Simulation summary

Within DFT-PBEsol, the (11-20) surface of BaThSb2 (space group R-3m) (4.6 Å film) is found to have an ionization potential of 3.99 eV. Within TASK, a two-dimensional structure of monoclinic ZrPt₂Se₅Te (space group No. 8) (2 layers) (remark: doubtful) is found to have an ionization potential of 5.07 eV. Within DFT (LDA), rhombohedral barium stannate (112̄0) (space group No. 148) (11.4 Å film) is found to have an ionization potential of 5.87 eV. In experiments on BaSnO3 (Pm-3m), the ionisation energy is 7.01 eV. Within DFT-PBEsol, the (001) surface of BaAgI3 (space group C2/m) (15.2 Å film) is found to have an ionization potential of 5.19 eV. Within HSE03, matlockite-type gadolinium oxychloride (100) (3.9 Å film) is found to have an ionization potential of 7.81 eV. Within r2SCAN+D3(BJ), a two-dimensional structure of monoclinic ordered W₀.₆Mo₀.₄S₁.₄Se₀.₆ (space group No. 8) (2 layers) (remark: doubtful) is found to have an ionization potential of 4.88 eV. Within DFT-HSE06, monoclinic NaSnF₂Cl (110) (space group No. 11) (10.0 Å film) is found to have an ionization potential of 6.56 eV. A two-dimensional structure of CuC₃NH₄I was studied in DFT-r2SCAN, where its ionization potential equals 4.54 eV. hexagonal CaSb (101̄0) (space group No. 194) (16.4 Å film) was studied in HISS, where its ionization potential equals 3.15 eV. Within DFT-HSE06, rhombohedral KTlCl₂ (112̄0) (space group No. 160) (6.5 Å film) is found to have an ionization potential of 6.29 eV. Within MS1, monoclinic Ga₂SSeTe (010) (space group No. 8) (3.9 Å film) is found to have an ionization potential of 5.77 eV. Within r2SCAN+rVV10, tetragonal YSc₂N₃ (001) (space group No. 129) (13.8 Å film) is found to have an ionization potential of 2.90 eV. orthorhombic BaY₂NiO₅ (100) (space group No. 71) (5.6 Å film) was studied in HISS (remark: not the ground state), where its ionization potential equals 5.23 eV. Within DFT-HSE06, ReO3-type calcium hexafluorozirconate (001) (4.3 Å film) is found to have an ionization potential of 10.40 eV. Within DFT-r2SCAN, a (10-10) film of CdO (about 13 Å thick) is found to have an ionization potential of 5.71 eV. Within HISS, trigonal Ra₂SrPo₃ (101̄0) (space group No. 164) (13.1 Å film) (remark: doubtful: the cell's symmetry or starting geometry may have kept it from a lower structure) is found to have an ionization potential of 4.24 eV. Within HSEsol, a two-dimensional structure of LiO₂Cl is found to have an ionization potential of 6.20 eV. monoclinic ordered CaS₀.₈Se₀.₂ (010) (space group No. 12) (6.0 Å film) was studied in PBEsol+D3, where its ionization potential equals 3.61 eV. Within DFT-HSE06, the (100) surface of CdHg2SeTe2 (space group Imm2) (4.5 Å film) is found to have an ionization potential of 5.63 eV. monoclinic SnTaNbO₆ (010) (space group No. 8) (7.7 Å film) was studied in WC, where its ionization potential equals 6.30 eV. A two-dimensional structure of orthorhombic YSI (space group No. 59) (1 layer) was studied in r2SCAN+D3(BJ), where its ionization potential equals 6.94 eV. A (112̄0) thin film of CdInSbSe (about 9 Å thick (on the ordered crystal's own axes)) was studied in HISS+SOC, where its ionization potential equals 5.58 eV. Within r2SCAN+D3(BJ), the (001) surface of LiTiSi2O6 (space group C2/c) (9.9 Å film) is found to have an ionization potential of 5.86 eV. A two-dimensional structure of Bi₅SbS₃Te₆ was studied in DFT-PBEsol (remark: doubtful), where its ionization potential equals 5.14 eV. Within rVV10, a two-dimensional structure of monoclinic silicon monotelluride (space group No. 5) (3 layers) is found to have an ionization potential of 4.28 eV. Within MS-PBEl, monoclinic Ba₂SiO₂S₂ (010) (space group No. 11) (9.1 Å film) is found to have an ionization potential of 5.45 eV. trigonal Ca₂MgO₃ (112̄0) (space group No. 164) (6.5 Å film) was studied in DFT-HSE06, where its ionization potential equals 4.79 eV. A sheet of Mo2SSe2Te (space group Cm) (1 layer) was studied in r2SCAN+D3(BJ) (remark: doubtful), where its ionization potential equals 5.57 eV. tetragonal ZrSnO₄ (100) (space group No. 119) (7.9 Å film) was studied in DFT (LDA), where its ionization potential equals 7.09 eV. Within r2SCAN+D4, orthorhombic Cu₂SiSe₃ (100) (space group No. 36) (5.7 Å film) is found to have an ionization potential of 5.09 eV. Within BEEF-vdW, a two-dimensional structure of monoclinic BiIn₃Sb₂Te₉ (space group No. 8) (2 layers) (remark: doubtful) is found to have an ionization potential of 5.37 eV. monoclinic GeSi₅ (001) (space group No. 11) (9.5 Å film, hydrogen-capped) was studied in DFT-HSE06, where its ionization potential equals 5.11 eV.